DFT results

trigonal CaMg₄B in P3̄m1, trigonal (wavelength: 633, thickness: 10) was studied in PBEsol, for the best-conducting or the mean polarisation, where its lowest plasmon energy for the electric field along the most conductive direction or averaged over directions equals 11.76 eV. rhombohedral Zr₃Al₂C₄ in R3̄m, rhombohedral was studied in r2SCAN+rVV10, for the best-conducting or the mean polarisation, where its lowest plasmon energy for the electric field along the most conductive direction or averaged over directions equals 20.40 eV. Li2InGa2 in R-3m (wavelength: 250, thickness: 10) was studied in PBE, for the best-conducting or the mean polarisation, where its lowest plasmon energy for the electric field along the most conductive direction or averaged over directions equals 11.79 eV. ThPtSi in I41md was studied in r2SCAN, for the best-conducting or the mean polarisation, where its lowest plasmon energy for the electric field along the most conductive direction or averaged over directions equals 15.14 eV. Mg5HgTl3Al in P4mm (wavelength: 800, thickness: 10) was studied in PBE, for the best-conducting or the mean polarisation, where its lowest plasmon energy for the electric field along the most conductive direction or averaged over directions equals 10.49 eV. Within r2SCAN+rVV10, for the best-conducting or the mean polarisation, monoclinic KNa₂Li₂Bi₄ in Cm, monoclinic is found to have a lowest plasmon energy for the electric field along the most conductive direction or averaged over directions of 12.30 eV. Within r2SCAN, for the best-conducting or the mean polarisation, ThCr2Si2-type LuIr₂Si₂ (remark: above a zero of ε1 at 2.85 eV that is too damped to count) is found to have a lowest plasmon energy for the electric field along the most conductive direction or averaged over directions of 18.53 eV. Within r2SCAN+rVV10, for the best-conducting or the mean polarisation, rhombohedral Ca₂Ag₂I in R3̄m, rhombohedral is found to have a lowest plasmon energy for the electric field along the most conductive direction or averaged over directions of 9.44 eV. Within r2SCAN, for the best-conducting or the mean polarisation, monoclinic RhIrO₄ in P2₁/c, monoclinic (remark: above a zero of ε1 at 1.44 eV that is too damped to count) is found to have a lowest plasmon energy for the electric field along the most conductive direction or averaged over directions of 9.96 eV. Within r2SCAN, for the best-conducting or the mean polarisation, cubic LiPdAl₂ in Fm3̄m, cubic is found to have a lowest plasmon energy for the electric field along the most conductive direction or averaged over directions of 2.00 eV. hexagonal Zr₄P₃Te in P6̄m2, hexagonal (wavelength: 633, thickness: 10) was studied in PBEsol, for the best-conducting or the mean polarisation (remark: above a zero of ε1 at 0.78 eV that is too damped to count), where its lowest plasmon energy for the electric field along the most conductive direction or averaged over directions equals 18.15 eV. Within r2SCAN+rVV10, for the best-conducting or the mean polarisation, rhombohedral Sr₃Hg₁₁Te₂ in R3̄m, rhombohedral (wavelength: 633, thickness: 10) is found to have a lowest plasmon energy for the electric field along the most conductive direction or averaged over directions of 9.52 eV. Within r2SCAN, for the best-conducting or the mean polarisation, cubic BiPdSe in P2₁3, cubic (remark: above a zero of ε1 at 0.31 eV that is too damped to count) is found to have a lowest plasmon energy for the electric field along the most conductive direction or averaged over directions of 17.80 eV. Bi2SnTe2 in R-3m was studied in r2SCAN, for the best-conducting or the mean polarisation (remark: above a zero of ε1 at 1.81 eV that is too damped to count), where its lowest plasmon energy for the electric field along the most conductive direction or averaged over directions equals 15.47 eV. tetragonal LiGe in I4₁/amd, tetragonal was studied in r2SCAN, for the best-conducting or the mean polarisation (remark: above a zero of ε1 at 1.54 eV that is too damped to count), where its lowest plasmon energy for the electric field along the most conductive direction or averaged over directions equals 15.48 eV. BaPd2Al2 in I4/mmm (wavelength: 633, thickness: 10) was studied in PBEsol, for the best-conducting or the mean polarisation, where its lowest plasmon energy for the electric field along the most conductive direction or averaged over directions equals 11.43 eV.